Ti2VSi3 (Amm2) | HSE06 | heat of formation: -0.5 eV atom⁻¹
BaMgW2O8 (I-4m2) | r²SCAN+rVV10 | heat of formation: -2.5 eV atom⁻¹
cubic Sn₃Pb₅ (P4̄3m, no. 215) | r2SCAN | heat of formation: 0.1 eV atom⁻¹
monoclinic Sc₆As₂PS₃ (C2/m, no. 12) | PBEsol | heat of formation: -1.8 eV atom⁻¹